SevenNet-0 (machine-learned potential) run on MgHfNi2 (space group Fm-3m) (remark: without LO-TO splitting) finished: highest-frequency Γ mode without LO–TO splitting = 281 cm^-1
GGA-PBEsol run on YAsO₃ (space group R3m) (remark: without LO-TO splitting) finished: highest-frequency Γ mode without LO–TO splitting = 724 cm^-1